Relaxed structures from a DFT study of Ru at the Σ11 (113)[1-10] symmetric tilt grain boundary in bcc Mo

They can include metastable forms and reference structures, such as a clean host or a free molecule. Learned potentials proposed many of the starting structures, and made any amorphous part.

A periodic cell (Mo167Ru), relaxed in r2SCAN with the first 24 atoms held:
168
Lattice="6.6838 7.3892 0 -6.6838 7.3892 0 0 0 27.1508" pbc="T T T"
Mo -1.114 4.393 0.204
Mo 3.342 4.393 0.204
Mo -5.57 7.175 0.159
Mo -1.114 7.175 0.159
Mo 3.342 7.175 0.159
Mo 1.114 11.782 0.204
Mo -1.114 1.754 0.411
Mo -3.342 9.143 0.411
Mo 1.114 9.143 0.411
Mo -3.342 6.43 1.465
Mo 1.114 6.43 1.465
Mo 5.57 6.43 1.465
Mo -3.342 3.718 1.669
Mo 1.114 3.717 1.669
Mo -1.114 11.107 1.669
Mo -5.57 8.432 25.178
Mo -1.114 8.432 25.178
Mo 3.342 8.432 25.178
Mo 1.114 3.627 25.896
Mo -1.114 11.016 25.896
Mo 3.342 11.016 25.896
Mo -3.342 6.364 26.037
Mo 1.114 6.364 26.037
Mo 5.57 6.364 26.037
Mo -5.57 8.523 2.288
Mo -1.114 8.523 2.289
Mo 3.342 8.524 2.288
Mo -1.115 5.726 2.755
Mo 3.341 5.727 2.755
Mo 1.113 13.116 2.755
Mo -1.115 3.086 3.092
Mo -3.343 10.475 3.094
Mo 1.113 10.475 3.092
Mo -3.342 7.805 3.661
Mo 1.114 7.804 3.659
Mo 5.57 7.804 3.66
Mo -3.343 5.063 4.156
Mo 1.113 5.061 4.154
Mo -1.115 12.45 4.153
Mo 1.115 2.422 4.579
Mo -1.113 9.812 4.579
Mo 3.343 9.813 4.576
Mo -5.57 7.108 5.082
Mo -1.113 7.108 5.082
Mo 3.342 7.108 5.08
Mo -1.114 4.425 5.555
Mo 3.342 4.423 5.557
Mo 1.114 11.814 5.556
Mo -1.113 1.76 6.003
Mo -3.342 9.147 6.008
Mo 1.115 9.15 6.003
Mo -3.34 6.455 6.492
Mo 1.115 6.454 6.491
Mo 5.573 6.454 6.49
Mo -3.341 3.767 6.986
Mo 1.115 3.763 6.98
Mo -1.112 11.152 6.98
Mo -5.567 8.469 7.458
Mo -1.114 8.469 7.457
Mo 3.343 8.472 7.451
Mo -1.113 5.772 7.945
Mo 3.344 5.769 7.942
Mo 1.117 13.161 7.945
Mo -1.11 3.107 8.393
Mo -3.339 10.492 8.401
Mo 1.116 10.495 8.394
Mo -3.34 7.817 8.87
Mo 1.114 7.821 8.853
Mo 5.574 7.821 8.853
Mo -3.34 5.101 9.365
Mo 1.114 5.101 9.366
Mo -1.111 12.49 9.366
Mo 1.115 2.475 9.822
Mo -1.109 9.864 9.822
Mo 3.344 9.866 9.813
Mo -5.558 7.108 10.274
Mo -1.121 7.108 10.274
Mo 3.345 7.11 10.255
Mo -1.112 4.447 10.899
Mo 3.346 4.439 10.895
Mo 1.12 11.837 10.899
Mo -1.122 1.802 11.185
Mo -3.339 9.19 11.205
Mo 1.129 9.191 11.186
Mo 1.122 6.378 11.596
Mo 5.569 6.378 11.596
Mo -3.339 6.384 11.666
Mo -3.339 3.807 12.324
Mo 1.111 3.801 12.333
Mo -1.104 11.189 12.333
Mo 3.346 8.446 12.46
Mo -5.571 8.455 12.475
Mo -1.106 8.455 12.474
Mo 1.117 7.644 13.726
Mo 5.577 7.646 13.726
Ru -3.337 7.725 13.718
Mo -1.117 3.024 13.784
Mo -3.34 10.438 13.78
Mo 1.122 10.414 13.785
Mo 3.346 5.677 14.04
Mo -1.166 5.694 14.053
Mo 1.172 13.082 14.053
Mo -5.563 8.355 15.03
Mo -1.111 8.354 15.03
Mo 3.347 8.356 15.039
Mo 1.114 3.678 15.242
Mo -1.108 11.066 15.242
Mo 3.345 11.077 15.248
Mo -3.34 6.274 15.774
Mo 1.112 6.266 15.846
Mo 5.578 6.267 15.846
Mo -1.121 1.679 16.336
Mo -3.339 9.066 16.316
Mo 1.127 9.068 16.336
Mo -1.117 4.323 16.662
Mo 3.345 4.314 16.666
Mo 1.123 11.712 16.662
Mo -5.559 6.988 17.221
Mo -1.119 6.988 17.221
Mo 3.345 6.987 17.235
Mo 1.115 2.34 17.715
Mo -1.108 9.728 17.715
Mo 3.346 9.727 17.723
Mo 1.114 4.983 18.146
Mo -1.111 12.372 18.146
Mo -3.341 4.98 18.152
Mo -3.34 7.682 18.631
Mo 1.114 7.685 18.646
Mo 5.574 7.685 18.646
Mo -1.109 2.983 19.131
Mo -3.34 10.372 19.12
Mo 1.114 10.372 19.131
Mo 3.344 5.649 19.57
Mo -1.113 5.651 19.569
Mo 1.116 13.04 19.57
Mo -5.566 8.345 20.059
Mo -1.115 8.345 20.059
Mo 3.343 8.348 20.065
Mo 1.116 3.647 20.543
Mo -1.113 11.036 20.543
Mo 3.343 11.039 20.541
Mo -3.341 6.332 21.022
Mo 1.114 6.332 21.022
Mo 5.572 6.332 21.021
Mo -1.112 1.644 21.507
Mo -3.341 9.031 21.505
Mo 1.116 9.033 21.507
Mo -1.113 4.311 21.968
Mo 3.342 4.31 21.965
Mo 1.114 11.701 21.968
Mo -5.569 6.986 22.423
Mo -1.113 6.986 22.422
Mo 3.343 6.985 22.424
Mo 1.115 2.315 22.937
Mo -1.113 9.705 22.937
Mo 3.343 9.706 22.939
Mo -3.342 4.942 23.379
Mo 1.113 4.941 23.381
Mo -1.114 12.33 23.381
Mo -3.342 7.697 23.829
Mo 1.114 7.697 23.83
Mo 5.57 7.697 23.83
Mo -1.114 2.977 24.468
Mo -3.342 10.367 24.466
Mo 1.113 10.366 24.467
Mo -1.113 5.623 24.766
Mo 3.343 5.623 24.765
Mo 1.115 13.012 24.766

A periodic cell (Mo167Ru), relaxed in r2SCAN with the first 24 atoms held:
168
Lattice="6.6838 7.3892 0 -6.6838 7.3892 0 0 0 27.1508" pbc="T T T"
Mo -1.114 4.393 0.204
Mo 3.342 4.393 0.204
Mo -5.57 7.175 0.159
Mo -1.114 7.175 0.159
Mo 3.342 7.175 0.159
Mo 1.114 11.782 0.204
Mo -1.114 1.754 0.411
Mo -3.342 9.143 0.411
Mo 1.114 9.143 0.411
Mo -3.342 6.43 1.465
Mo 1.114 6.43 1.465
Mo 5.57 6.43 1.465
Mo -3.342 3.718 1.669
Mo 1.114 3.717 1.669
Mo -1.114 11.107 1.669
Mo -5.57 8.432 25.178
Mo -1.114 8.432 25.178
Mo 3.342 8.432 25.178
Mo 1.114 3.627 25.896
Mo -1.114 11.016 25.896
Mo 3.342 11.016 25.896
Mo -3.342 6.364 26.037
Mo 1.114 6.364 26.037
Mo 5.57 6.364 26.037
Mo -5.57 8.518 2.29
Mo -1.114 8.518 2.291
Mo 3.342 8.518 2.29
Mo -1.115 5.719 2.755
Mo 3.341 5.719 2.755
Mo 1.113 13.108 2.755
Mo -1.115 3.076 3.091
Mo -3.343 10.465 3.091
Mo 1.113 10.466 3.091
Mo -3.342 7.793 3.663
Mo 1.114 7.792 3.663
Mo 5.57 7.793 3.663
Mo -3.343 5.049 4.153
Mo 1.114 5.048 4.152
Mo -1.115 12.438 4.152
Mo 1.115 2.407 4.579
Mo -1.113 9.798 4.577
Mo 3.344 9.798 4.577
Mo -5.569 7.092 5.082
Mo -1.114 7.092 5.081
Mo 3.343 7.092 5.081
Mo -1.113 4.406 5.556
Mo 3.342 4.406 5.556
Mo 1.115 11.796 5.556
Mo -1.113 1.738 6.008
Mo -3.342 9.127 6.007
Mo 1.115 9.129 6.006
Mo -3.341 6.432 6.493
Mo 1.116 6.432 6.492
Mo 5.573 6.432 6.493
Mo -3.34 3.741 6.978
Mo 1.115 3.74 6.978
Mo -1.113 11.131 6.978
Mo -5.568 8.44 7.46
Mo -1.114 8.444 7.453
Mo 3.345 8.444 7.453
Mo -1.113 5.744 7.941
Mo 3.345 5.744 7.941
Mo 1.116 13.133 7.947
Mo -1.109 3.074 8.399
Mo -3.34 10.463 8.399
Mo 1.117 10.465 8.395
Mo -3.344 7.784 8.865
Mo 1.116 7.788 8.856
Mo 5.577 7.785 8.865
Mo -3.34 5.068 9.369
Mo 1.116 5.069 9.366
Mo -1.112 12.458 9.369
Mo 1.117 2.438 9.816
Mo -1.112 9.828 9.806
Mo 3.346 9.828 9.806
Mo -5.567 7.073 10.292
Mo -1.112 7.079 10.264
Mo 3.346 7.08 10.263
Mo -1.11 4.409 10.886
Mo 3.345 4.409 10.886
Mo 1.118 11.795 10.883
Mo -1.099 1.758 11.2
Mo -3.349 9.146 11.2
Mo 1.117 9.154 11.195
Mo -3.336 6.346 11.637
Mo 1.117 6.344 11.611
Mo 5.57 6.347 11.637
Mo -3.333 3.759 12.305
Mo 1.117 3.778 12.307
Mo -1.116 11.149 12.305
Mo -5.566 8.436 12.514
Mo -1.115 8.414 12.465
Mo 3.351 8.414 12.465
Mo 1.12 7.614 13.744
Mo 1.116 13.076 13.655
Mo -1.107 3.008 13.776
Mo -3.34 7.62 13.758
Mo 5.578 7.623 13.758
Mo -3.344 10.396 13.777
Mo 1.117 10.414 13.754
Mo -1.134 5.653 13.867
Mo 3.366 5.651 13.873
Mo -1.098 8.394 15.044
Mo 3.337 8.394 15.045
Ru -5.564 8.383 15.074
Mo -3.347 3.728 15.219
Mo 1.118 3.714 15.214
Mo -1.101 11.118 15.219
Mo -3.349 6.305 15.881
Mo 1.118 6.294 15.874
Mo 5.584 6.305 15.88
Mo -1.134 1.712 16.315
Mo -3.315 9.102 16.315
Mo 1.118 9.096 16.329
Mo -1.11 4.345 16.638
Mo 3.345 4.345 16.639
Mo 1.117 11.753 16.642
Mo -5.567 7.016 17.235
Mo -1.112 7.013 17.23
Mo 3.346 7.013 17.23
Mo 1.118 2.367 17.686
Mo -1.102 9.77 17.721
Mo 3.338 9.77 17.721
Mo -3.339 5.013 18.145
Mo 1.115 5.004 18.14
Mo -1.113 12.402 18.145
Mo -3.343 7.721 18.646
Mo 5.575 7.722 18.646
Mo 1.116 7.717 18.654
Mo -1.112 3.006 19.119
Mo -3.338 10.396 19.118
Mo 1.117 10.4 19.126
Mo -1.112 5.671 19.568
Mo 3.344 5.671 19.568
Mo 1.116 13.063 19.575
Mo -5.568 8.369 20.052
Mo -1.111 8.367 20.056
Mo 3.343 8.367 20.056
Mo 1.116 3.663 20.531
Mo -1.112 11.057 20.547
Mo 3.343 11.057 20.547
Mo 1.115 6.35 21.02
Mo -3.34 6.352 21.021
Mo 5.57 6.352 21.02
Mo -1.112 1.661 21.51
Mo -3.341 9.051 21.51
Mo 1.116 9.05 21.514
Mo -1.113 4.325 21.962
Mo 3.342 4.325 21.962
Mo 1.115 11.715 21.964
Mo -5.569 7 22.422
Mo -1.113 6.999 22.421
Mo 3.343 6.999 22.422
Mo 1.115 2.327 22.934
Mo -1.114 9.716 22.934
Mo 3.344 9.716 22.934
Mo 1.113 4.949 23.378
Mo -3.341 4.951 23.382
Mo -1.115 12.34 23.382
Mo -3.342 7.706 23.83
Mo 1.114 7.705 23.83
Mo 5.57 7.705 23.829
Mo -1.114 2.984 24.468
Mo -3.342 10.373 24.468
Mo 1.114 10.374 24.469
Mo -1.113 5.628 24.763
Mo 3.342 5.628 24.764
Mo 1.115 13.018 24.764

A periodic cell (Mo167Ru), relaxed in r2SCAN with the first 24 atoms held:
168
Lattice="6.6838 7.3892 0 -6.6838 7.3892 0 0 0 27.1508" pbc="T T T"
Mo -1.114 4.393 0.204
Mo 3.342 4.393 0.204
Mo -5.57 7.175 0.159
Mo -1.114 7.175 0.159
Mo 3.342 7.175 0.159
Mo 1.114 11.782 0.204
Mo -1.114 1.754 0.411
Mo -3.342 9.143 0.411
Mo 1.114 9.143 0.411
Mo -3.342 6.43 1.465
Mo 1.114 6.43 1.465
Mo 5.57 6.43 1.465
Mo -3.342 3.718 1.669
Mo 1.114 3.717 1.669
Mo -1.114 11.107 1.669
Mo -5.57 8.432 25.178
Mo -1.114 8.432 25.178
Mo 3.342 8.432 25.178
Mo 1.114 3.627 25.896
Mo -1.114 11.016 25.896
Mo 3.342 11.016 25.896
Mo -3.342 6.364 26.037
Mo 1.114 6.364 26.037
Mo 5.57 6.364 26.037
Mo -5.57 8.519 2.29
Mo -1.115 8.519 2.288
Mo 3.342 8.519 2.288
Mo -1.115 5.721 2.756
Mo 3.34 5.72 2.756
Mo 1.113 13.111 2.755
Mo -1.116 3.078 3.092
Mo -3.343 10.468 3.091
Mo 1.112 10.468 3.09
Mo -3.343 7.796 3.663
Mo 1.113 7.795 3.662
Mo 5.569 7.796 3.663
Mo 1.113 5.05 4.154
Mo -3.343 5.052 4.151
Mo -1.116 12.441 4.151
Mo 1.114 2.412 4.58
Mo -1.115 9.802 4.578
Mo 3.343 9.802 4.578
Mo -5.571 7.096 5.081
Mo -1.115 7.095 5.08
Mo 3.341 7.095 5.08
Mo -1.115 4.41 5.557
Mo 3.341 4.41 5.557
Mo 1.113 11.801 5.555
Mo -1.114 1.743 6.006
Mo -3.344 9.132 6.006
Mo 1.113 9.133 6.002
Mo -3.342 6.438 6.493
Mo 1.114 6.436 6.493
Mo 5.57 6.438 6.493
Mo -3.342 3.747 6.973
Mo 1.114 3.741 6.987
Mo -1.114 11.136 6.973
Mo -5.57 8.449 7.463
Mo -1.114 8.45 7.453
Mo 3.342 8.45 7.453
Mo -1.114 5.749 7.941
Mo 3.342 5.75 7.941
Mo 1.114 13.142 7.938
Mo -1.114 3.081 8.402
Mo -3.34 10.47 8.401
Mo 1.115 10.475 8.394
Mo -3.347 7.798 8.866
Mo 1.114 7.795 8.853
Mo 5.575 7.798 8.866
Mo -3.342 5.082 9.368
Mo 1.114 5.072 9.371
Mo -1.114 12.471 9.368
Mo 1.115 2.442 9.838
Mo -1.106 9.843 9.802
Mo 3.336 9.843 9.802
Mo -5.569 7.083 10.281
Mo -1.114 7.081 10.263
Mo 3.343 7.082 10.263
Mo -1.11 4.41 10.898
Mo 3.341 4.41 10.897
Mo 1.115 11.814 10.887
Mo -1.133 1.77 11.201
Mo -3.32 9.16 11.201
Mo 1.116 9.158 11.189
Mo -3.343 6.355 11.61
Mo 1.115 6.351 11.61
Mo 5.573 6.355 11.61
Mo -3.342 3.778 12.314
Mo 1.115 3.776 12.326
Mo -1.112 11.166 12.314
Ru -5.568 8.442 12.45
Mo -1.102 8.428 12.461
Mo 3.333 8.428 12.461
Mo -3.341 7.618 13.739
Mo 1.118 7.617 13.744
Mo 5.574 7.617 13.74
Mo -1.106 3.005 13.759
Mo -3.348 10.393 13.758
Mo 1.114 10.417 13.768
Mo -1.126 5.654 13.903
Mo 3.355 5.653 13.896
Mo 1.114 13.078 13.929
Mo -5.567 8.388 15
Mo -1.115 8.38 15.04
Mo 3.349 8.38 15.04
Mo -3.341 3.708 15.227
Mo 1.116 3.716 15.233
Mo -1.111 11.097 15.227
Mo -3.341 6.293 15.855
Mo 1.115 6.288 15.87
Mo 5.571 6.293 15.856
Mo -1.104 1.697 16.317
Mo -3.348 9.086 16.317
Mo 1.116 9.09 16.324
Mo 1.116 11.731 16.648
Mo -1.114 4.34 16.651
Mo 3.345 4.339 16.65
Mo -5.568 7.007 17.219
Mo -1.114 7.008 17.231
Mo 3.345 7.008 17.231
Mo 1.116 2.361 17.709
Mo -1.11 9.753 17.717
Mo 3.343 9.753 17.717
Mo -3.342 4.998 18.145
Mo 1.114 5 18.146
Mo -1.114 12.387 18.145
Mo -3.343 7.706 18.646
Mo 5.572 7.706 18.647
Mo 1.115 7.708 18.652
Mo -1.111 2.998 19.123
Mo -3.342 10.387 19.122
Mo 1.116 10.388 19.126
Mo -1.114 5.664 19.569
Mo 3.343 5.664 19.569
Mo 1.114 13.054 19.567
Mo -5.569 8.358 20.055
Mo -1.115 8.36 20.058
Mo 3.343 8.36 20.058
Mo 1.114 3.66 20.542
Mo -1.114 11.051 20.543
Mo 3.343 11.05 20.543
Mo -3.343 6.343 21.021
Mo 1.114 6.344 21.021
Mo 5.571 6.343 21.021
Mo -1.113 1.655 21.509
Mo -3.342 9.044 21.509
Mo 1.115 9.045 21.51
Mo -1.114 4.32 21.964
Mo 3.342 4.32 21.964
Mo 1.114 11.71 21.964
Mo -5.569 6.994 22.421
Mo -1.114 6.995 22.422
Mo 3.343 6.994 22.422
Mo 1.115 2.322 22.935
Mo -1.114 9.712 22.936
Mo 3.343 9.711 22.936
Mo -3.343 4.948 23.38
Mo 1.113 4.947 23.381
Mo -1.115 12.337 23.381
Mo -3.342 7.702 23.83
Mo 1.114 7.703 23.83
Mo 5.57 7.702 23.83
Mo -1.115 2.981 24.468
Mo -3.343 10.371 24.468
Mo 1.113 10.371 24.468
Mo -1.113 5.626 24.765
Mo 3.342 5.626 24.765
Mo 1.115 13.016 24.764

A periodic cell (Mo167Ru), relaxed in r2SCAN with the first 24 atoms held:
168
Lattice="6.6838 7.3892 0 -6.6838 7.3892 0 0 0 27.1508" pbc="T T T"
Mo -1.114 4.393 0.204
Mo 3.342 4.393 0.204
Mo -5.57 7.175 0.159
Mo -1.114 7.175 0.159
Mo 3.342 7.175 0.159
Mo 1.114 11.782 0.204
Mo -1.114 1.754 0.411
Mo -3.342 9.143 0.411
Mo 1.114 9.143 0.411
Mo -3.342 6.43 1.465
Mo 1.114 6.43 1.465
Mo 5.57 6.43 1.465
Mo -3.342 3.718 1.669
Mo 1.114 3.717 1.669
Mo -1.114 11.107 1.669
Mo -5.57 8.432 25.178
Mo -1.114 8.432 25.178
Mo 3.342 8.432 25.178
Mo 1.114 3.627 25.896
Mo -1.114 11.016 25.896
Mo 3.342 11.016 25.896
Mo -3.342 6.364 26.037
Mo 1.114 6.364 26.037
Mo 5.57 6.364 26.037
Mo -5.57 8.522 2.288
Mo -1.114 8.523 2.287
Mo 3.342 8.523 2.287
Mo -1.115 5.725 2.754
Mo 3.341 5.725 2.754
Mo 1.113 13.113 2.755
Mo -1.116 3.084 3.088
Mo -3.342 10.474 3.089
Mo 1.113 10.473 3.093
Mo -3.341 7.802 3.66
Mo 1.114 7.804 3.659
Mo 5.569 7.802 3.66
Mo -3.343 5.06 4.152
Mo 1.113 5.061 4.152
Mo -1.114 12.45 4.152
Mo 1.115 2.42 4.575
Mo -1.112 9.81 4.578
Mo 3.342 9.81 4.578
Mo -5.57 7.106 5.079
Mo -1.114 7.108 5.079
Mo 3.342 7.107 5.079
Mo -1.115 4.422 5.554
Mo 3.343 4.422 5.554
Mo 1.114 11.811 5.558
Mo -1.114 1.758 6.001
Mo -3.342 9.147 6.001
Mo 1.114 9.144 6.009
Mo -3.341 6.451 6.491
Mo 1.115 6.455 6.485
Mo 5.571 6.451 6.491
Mo -3.342 3.761 6.976
Mo 1.115 3.76 6.971
Mo -1.111 11.15 6.977
Mo -5.569 8.466 7.45
Mo -1.111 8.465 7.457
Mo 3.341 8.464 7.456
Mo -1.111 5.769 7.94
Mo 3.342 5.769 7.94
Mo 1.115 13.156 7.941
Mo -1.115 3.099 8.394
Mo -3.336 10.489 8.394
Mo 1.117 10.488 8.403
Mo -3.347 7.821 8.85
Mo 1.115 7.815 8.866
Mo 5.578 7.821 8.85
Mo 1.115 5.076 9.32
Mo -3.336 5.098 9.366
Mo -1.117 12.488 9.366
Mo 1.116 2.489 9.811
Mo -1.116 9.865 9.817
Mo 3.348 9.865 9.817
Mo -5.567 7.107 10.258
Mo -1.103 7.107 10.266
Mo 3.336 7.107 10.265
Mo -1.089 4.457 10.897
Mo 3.324 4.457 10.896
Mo 1.117 11.833 10.902
Mo -1.111 1.802 11.192
Mo -3.339 9.191 11.192
Mo 1.117 9.203 11.202
Mo -3.332 6.372 11.597
Ru 1.116 6.36 11.559
Mo 5.566 6.373 11.597
Mo -3.333 3.791 12.325
Mo -1.117 11.181 12.326
Mo 1.117 3.823 12.351
Mo -1.116 8.432 12.46
Mo 3.349 8.432 12.46
Mo -5.567 8.46 12.457
Mo 1.118 7.538 13.68
Mo -3.349 7.638 13.726
Mo 5.586 7.637 13.726
Mo -1.108 3.026 13.778
Mo -3.343 10.416 13.778
Mo 1.116 10.378 13.781
Mo 1.116 13.039 13.964
Mo -1.145 5.66 14.069
Mo 3.378 5.66 14.071
Mo -5.565 8.363 15.042
Mo -1.093 8.352 15.028
Mo 3.331 8.352 15.028
Mo 1.117 3.684 15.244
Mo -1.1 11.063 15.243
Mo 3.334 11.064 15.242
Mo -3.343 6.268 15.848
Mo 5.576 6.268 15.848
Mo 1.117 6.275 15.857
Mo -1.112 1.678 16.327
Mo -3.338 9.067 16.328
Mo 1.118 9.053 16.322
Mo -1.113 4.318 16.667
Mo 3.347 4.318 16.666
Mo 1.117 11.704 16.661
Mo -5.567 6.989 17.231
Mo -1.115 6.99 17.231
Mo 3.348 6.99 17.231
Mo 1.118 2.345 17.724
Mo -1.109 9.729 17.72
Mo 3.345 9.729 17.72
Mo -3.341 4.983 18.147
Mo -1.111 12.372 18.147
Mo 1.115 4.984 18.152
Mo -3.341 7.687 18.648
Mo 5.573 7.687 18.648
Mo 1.116 7.687 18.651
Mo -1.112 2.984 19.128
Mo -3.339 10.373 19.128
Mo 1.116 10.372 19.124
Mo -1.114 5.65 19.574
Mo 3.345 5.65 19.574
Mo 1.116 13.039 19.574
Mo -5.569 8.346 20.062
Mo -1.113 8.346 20.062
Mo 3.343 8.346 20.062
Mo 1.115 3.649 20.548
Mo -1.112 11.036 20.546
Mo 3.343 11.036 20.546
Mo -3.342 6.331 21.023
Mo 1.115 6.332 21.025
Mo 5.571 6.332 21.023
Mo -1.113 1.644 21.51
Mo -3.34 9.033 21.51
Mo 1.116 9.033 21.512
Mo -1.113 4.311 21.968
Mo 3.343 4.311 21.969
Mo 1.114 11.699 21.966
Mo -5.569 6.985 22.425
Mo -1.113 6.986 22.425
Mo 3.343 6.986 22.425
Mo 1.115 2.315 22.937
Mo -1.113 9.705 22.938
Mo 3.343 9.705 22.938
Mo -3.342 4.941 23.383
Mo 1.113 4.941 23.383
Mo -1.114 12.33 23.383
Mo -3.342 7.697 23.83
Mo 1.114 7.697 23.83
Mo 5.57 7.697 23.83
Mo -1.115 2.977 24.47
Mo -3.342 10.366 24.469
Mo 1.113 10.366 24.47
Mo -1.113 5.623 24.766
Mo 3.343 5.623 24.766
Mo 1.115 13.012 24.765

A periodic cell (Mo167Ru), relaxed in r2SCAN with the first 24 atoms held:
168
Lattice="6.6838 7.3892 0 -6.6838 7.3892 0 0 0 27.1508" pbc="T T T"
Mo -1.114 4.393 0.204
Mo 3.342 4.393 0.204
Mo -5.57 7.175 0.159
Mo -1.114 7.175 0.159
Mo 3.342 7.175 0.159
Mo 1.114 11.782 0.204
Mo -1.114 1.754 0.411
Mo -3.342 9.143 0.411
Mo 1.114 9.143 0.411
Mo -3.342 6.43 1.465
Mo 1.114 6.43 1.465
Mo 5.57 6.43 1.465
Mo -3.342 3.718 1.669
Mo 1.114 3.717 1.669
Mo -1.114 11.107 1.669
Mo -5.57 8.432 25.178
Mo -1.114 8.432 25.178
Mo 3.342 8.432 25.178
Mo 1.114 3.627 25.896
Mo -1.114 11.016 25.896
Mo 3.342 11.016 25.896
Mo -3.342 6.364 26.037
Mo 1.114 6.364 26.037
Mo 5.57 6.364 26.037
Mo -5.57 8.512 2.29
Mo -1.114 8.513 2.29
Mo 3.342 8.512 2.29
Mo -1.114 5.713 2.754
Mo 3.342 5.713 2.754
Mo 1.114 13.101 2.754
Mo -1.115 3.067 3.088
Mo -3.343 10.457 3.089
Mo 1.113 10.457 3.089
Mo -3.342 7.782 3.663
Mo 1.114 7.782 3.663
Mo 5.57 7.782 3.663
Mo -3.342 5.037 4.149
Mo 1.114 5.037 4.148
Mo -1.114 12.426 4.149
Mo 1.115 2.396 4.574
Mo -1.112 9.785 4.574
Mo 3.343 9.785 4.574
Mo -5.569 7.076 5.078
Mo -1.113 7.077 5.077
Mo 3.343 7.077 5.077
Mo 3.343 4.39 5.55
Mo -1.113 4.39 5.55
Mo 1.115 11.778 5.552
Mo -1.113 1.719 6.006
Mo -3.341 9.108 6.006
Mo 1.115 9.108 6.005
Mo -3.34 6.41 6.492
Mo 1.116 6.411 6.49
Mo 5.572 6.41 6.492
Mo -3.341 3.718 6.972
Mo 1.116 3.72 6.97
Mo -1.112 11.108 6.973
Mo -5.568 8.419 7.449
Mo -1.112 8.418 7.451
Mo 3.343 8.418 7.45
Mo -1.113 5.72 7.936
Mo 3.346 5.72 7.937
Mo 1.117 13.108 7.936
Mo -1.112 3.049 8.391
Mo -3.338 10.439 8.391
Mo 1.117 10.437 8.394
Mo -3.34 7.752 8.865
Mo 1.116 7.752 8.862
Mo 5.573 7.752 8.865
Mo -3.341 5.041 9.367
Mo 1.116 5.043 9.362
Mo -1.111 12.43 9.367
Mo 1.118 2.404 9.793
Mo -1.109 9.789 9.798
Mo 3.344 9.788 9.798
Mo -5.567 7.046 10.276
Mo -1.115 7.046 10.278
Mo 3.349 7.046 10.278
Mo -1.112 4.371 10.852
Mo 3.348 4.372 10.853
Mo 1.118 11.758 10.86
Mo -1.111 1.728 11.189
Mo -3.337 9.117 11.189
Mo 1.118 9.102 11.194
Mo -3.344 6.314 11.649
Mo 1.117 6.321 11.645
Mo 5.579 6.314 11.649
Mo -3.351 3.718 12.274
Mo 1.117 3.725 12.27
Mo -1.098 11.108 12.275
Mo -5.565 8.402 12.47
Mo -1.094 8.393 12.485
Mo 3.33 8.392 12.485
Mo -1.143 5.67 13.469
Mo 3.374 5.67 13.469
Mo 1.118 13.043 13.608
Mo -1.106 3.03 13.737
Mo -3.343 10.42 13.738
Mo 1.117 10.383 13.739
Mo 1.119 7.54 13.823
Mo -3.349 7.636 13.777
Mo 5.587 7.634 13.777
Mo -5.565 8.438 15.056
Mo -1.113 8.403 15.055
Mo 3.352 8.403 15.055
Mo -3.332 3.756 15.193
Mo 1.118 3.794 15.167
Mo -1.116 11.145 15.193
Mo -3.331 6.335 15.905
Ru 1.117 6.325 15.943
Mo 5.566 6.335 15.905
Mo -1.11 1.761 16.322
Mo -3.338 9.15 16.323
Mo 1.118 9.162 16.313
Mo -1.089 4.412 16.62
Mo 3.325 4.412 16.62
Mo 1.118 11.788 16.616
Mo -5.566 7.056 17.243
Mo -1.103 7.055 17.239
Mo 3.338 7.056 17.24
Mo 1.118 2.435 17.708
Mo -1.114 9.811 17.702
Mo 3.35 9.812 17.702
Mo -3.335 5.045 18.145
Mo -1.116 12.434 18.146
Mo 1.116 5.02 18.19
Mo 1.116 7.754 18.648
Mo -3.346 7.761 18.663
Mo 5.579 7.761 18.663
Mo -1.114 3.037 19.124
Mo -3.336 10.427 19.124
Mo 1.117 10.428 19.116
Mo -1.111 5.702 19.568
Mo 3.342 5.702 19.568
Mo 1.116 13.09 19.565
Mo -5.568 8.397 20.059
Mo -1.11 8.396 20.053
Mo 3.342 8.396 20.054
Mo -3.342 3.693 20.541
Mo 1.115 3.692 20.547
Mo -1.11 11.082 20.541
Mo -3.341 6.375 21.022
Mo 1.115 6.378 21.028
Mo 5.572 6.375 21.022
Mo -1.112 1.686 21.516
Mo -3.34 9.075 21.516
Mo 1.116 9.072 21.508
Mo -1.114 4.345 21.962
Mo 3.344 4.345 21.963
Mo 1.115 11.734 21.959
Mo -5.569 7.016 22.421
Mo -1.113 7.017 22.421
Mo 3.342 7.018 22.421
Mo 1.115 2.341 22.938
Mo -1.111 9.73 22.935
Mo 3.342 9.73 22.935
Mo -3.343 4.964 23.38
Mo 1.114 4.965 23.38
Mo -1.114 12.354 23.379
Mo -3.341 7.717 23.833
Mo 1.114 7.718 23.834
Mo 5.57 7.717 23.833
Mo -1.115 2.994 24.472
Mo -3.341 10.383 24.471
Mo 1.114 10.382 24.466
Mo -1.114 5.634 24.764
Mo 3.343 5.635 24.764
Mo 1.115 13.023 24.764
